Compound	System	Functional	Remark	Result
product complex of the gas-phase protolysis Ru(CH2CHCH2)2(cod) + HCl → Ru(CH2CHCH2)(cod)Cl + CH3CHCH2	singlet; cod: 1,5-cyclooctadiene	ωB97X-D3(BJ)	-	length of the Ru–C bond that is cleaved in the reaction 2.38 Å; MBO of the Ru–C bond that breaks in the reaction 0.86; length of the H–Cl bond that is cleaved in the reaction 2.60 Å; MBO of the H–Cl bond that breaks in the reaction 0.00; distance between the Ru and Cl atoms that become bonded in the reaction 2.42 Å; Mayer bond order (MBO) of the Ru–Cl bond created during the reaction 0.82
gas-phase reaction Ru(C2H5)Cp(CO)2 + SiCl(OSiH3)3 → Ru(C2H5)Cl(CO)2 + Si(OSiH3)3(cyclo[CHCHCHCHCH])	second reactant: a molecular model of a chloride; surface modeled: silica	ωB97X-D3(BJ)	-	first reactant's reacting Ru–C bond length 2.25 Å; Mayer bond order in reactant 1 of the Ru–C bond involved in the reaction 1.82; Hirshfeld charge of Ru in the first reactant 0.33 e; internuclear distance of the reacting Si–Cl bond in the second reactant 2.06 Å; Si-Cl Mayer BO (reacting bond, reactant 2) 1.12; net atomic charge of the reacting Si in reactant 2 by Hirshfeld partitioning 0.57 e
the gas-phase protolysis Ru(CH2CHCH2)2(cod) + N2H4 → Ru(CH2CHCH2)(NH2NH)(cod) + CH3CHCH2	cod: 1,5-cyclooctadiene	ωB97X-D3(BJ)	-	first reactant's reacting Ru–C bond length 2.17 Å; Mayer bond order in reactant 1 of the Ru–C bond involved in the reaction 1.85; Hirshfeld charge of Ru in the first reactant 0.40 e; internuclear distance of the reacting H–N bond in the second reactant 1.02 Å; H-N Mayer BO (reacting bond, reactant 2) 0.99
product complex of the gas-phase protolysis Ru(C2H5)Cp(CO)2 + PH3 → Ru(C2H5)(PH2)(CO)2 + CpH	total electron spin 0	ωB97X-D3(BJ)	-	length of the Ru–C bond that is cleaved in the reaction 2.30 Å; MBO of the Ru–C bond that breaks in the reaction 0.97; length of the H–P bond that is cleaved in the reaction 3.25 Å; MBO of the H–P bond that breaks in the reaction 0.00; distance between the Ru and P atoms that become bonded in the reaction 2.41 Å; Mayer bond order (MBO) of the Ru–P bond created during the reaction 0.93
product complex of the gas-phase reaction Ru(C2H5)Cp(CO)2 + SiH(OSiH3)3 → RuH(C2H5)(CO)2 + Si(OSiH3)3(cyclo[CHCHCHCHCH])	singlet; second reactant: a molecular model of a hydride; surface modeled: silica	ωB97X-D3(BJ)	-	length of the Ru–C bond that is cleaved in the reaction 2.40 Å; MBO of the Ru–C bond that breaks in the reaction 0.81; length of the Si–H bond that is cleaved in the reaction 4.15 Å; MBO of the Si–H bond that breaks in the reaction 0.00; distance between the Ru and H atoms that become bonded in the reaction 1.59 Å; Mayer bond order (MBO) of the Ru–H bond created during the reaction 0.85
transition state of the gas-phase reaction Ru(EtCp)(dmpd) + Si(NH2)4 → Ru(EtCp)(NH2) + Si(NH2)3(CH(C(CH2)(CH3))2)	singlet path, step 2 of 2; second reactant: a molecular model of an amino group; surface modeled: silicon nitride; dmpd: 2,4-dimethylpentadienyl	ωB97X-D3(BJ)	another of the model's groups binds in the highest saddle, which may lie too low	length of the Ru–C bond that is cleaved in the reaction 2.55 Å; MBO of the Ru–C bond that breaks in the reaction 0.24; length of the Si–N bond that is cleaved in the reaction 1.88 Å; MBO of the Si–N bond that breaks in the reaction 0.85; distance between the Ru and N atoms that become bonded in the reaction 2.13 Å; Mayer bond order (MBO) of the Ru–N bond created during the reaction 0.49